First-principles data

Task: estimate the DFT-PBEsol result for perovskite CaTiO3 with 4 Ca replaced by Sr and 4 Ti by Zr in a supercell of 8 formula units (one special quasirandom structure, stress-free, space group P1) (remark: not checked against measurements).
Answer: highest long-wavelength optical phonon frequency (40-atom cell, no longitudinal-transverse splitting) 799 cm⁻¹